Calculated properties

r2SCAN predicts that an O atom (bonded to 1 Ga and 3 Zn; 2.80 Å from the defect) at an O vacancy holding one H (charge -1; as H on metal; the missing O was bonded to 2 In, 1 Ga and 1 Zn; nearest metals Zn at 1.7 Å, Ga at 1.7 Å, In at 2.0 Å, In at 2.3 Å and Zn at 3.2 Å) in amorphous InGaZnO4 cooled from the melt at 3 K/ps (remark: such values missed their lab check; a learned potential made the glass; it may ionize in a larger cell; metals trap two of the electrons, and in HSE06 such forms are almost never as stable as charge +1) has an electric quadrupole coupling constant C_Q of the O-17 nucleus of 2.69 MHz and an electric field gradient asymmetry parameter of 0.59.
ωB97M-V/SMD//B3LYP-D4 gives the second intermediate in the aqueous cleavage of the B-O bond of BF2-OSi(OH)3 (a cluster model of borosilicate glass) by H3PO4 (3 further explicit waters, etchant at 1 mol/L, associative path; at this point: adduct) a Wiberg bond index of the B–O bond to the leaving group of 0.60, a central B atomic charge (IAO) of 1.03 e and an IAO charge on the leaving O of -0.76 e.
rev-vdW-DF2//r²SCAN+rVV10 gives the removal of one surface atom as Mo(g) on H adsorbed on clean Mo(110), coverage 7.2 nm⁻² (0.84 nm² surface cell) (remark: not checked against measurements; an upper bound) an energy required for removal at the least strongly held site found, any ligands being taken from the surface of 8.32 eV.
DD-PBE0 on HSE06 geometries gives P on Al's site in alpha-Al2O3 (R-3c) (charge +1, spin 1/2, about C3 symmetry, nucleus: Al with 6 O at 1.84 to 1.96 Å, 3.17 Å from the atom with the most spin, mean of 3 alike) (remark: this charge is never the stable one; the isotropic part lacks core polarization) a ²⁷Al Fermi contact coupling A_iso of 3.20 MHz and a b(²⁷Al) = (A_∥ − A_iso)/2 of 0.58 MHz.
RPBE//r²SCAN+rVV10 predicts that the reaction AsH3(g) → AsH2* + H* (dissociative adsorption) at the two atoms of one dimer (bare Si and bare Si) on clean Si(001)-(2×1) with a single subsurface As dopant atom just under the site (2.36 nm² surface cell) (remark: not checked against measurements; its electronic state is in doubt) has a pre-reaction adsorption energy, negative when bound of -0.38 eV and a reaction energy from separated reactants to product of -1.69 eV.
LAK on r²SCAN geometries predicts that an O atom (bonded to 2 In, 1 Ga and 1 Zn; 3.53 Å from the defect) at interstitial H (charge -1; as a hydroxyl; nearest metals In at 2.5 Å, In at 2.6 Å, In at 2.7 Å, Zn at 2.8 Å and In at 2.8 Å) in amorphous In-Ga-Zn oxide (In:Ga:Zn = 3:1:1) (remark: such values missed their lab check; a learned potential made the glass; metals trap two of the electrons, and in HSE06 such forms are almost never as stable as charge +1; includes a lasting rearrangement of the glass) has an electric quadrupole coupling constant C_Q of the O-17 nucleus of 2.21 MHz.
r²SCAN on HSE06 geometries predicts that a Ga_Hf center in HfZrO4 (HZO) (No. 7) (polar orthorhombic phase, Hf and Zr in alternate (001) planes, charge 0, spin 1/2, about C1 symmetry, nucleus: Zr with 7 O at 2.01 to 2.36 Å, 2.36 Å from the atom with the most spin) (remark: a lower, rearranged state exists; the isotropic part is numerically unsure by about 3 MHz; the isotropic part lacks core polarization; in a test radical the isotropic part was over 25% off the all-electron value) has a ⁹¹Zr Fermi contact term A_iso of 5.39 MHz.
r²SCAN+rVV10 predicts that one copper atom on free-standing monolayer 1H-MoTe2 with oxygen in place of one tellurium of the upper face (remark: not checked against measurements) has a permeation barrier through the sheet from the upper side, relative to the adsorption site where the atom lands of 0.76 eV and a through-sheet diffusion barrier from below, starting at the landing site of 0.74 eV.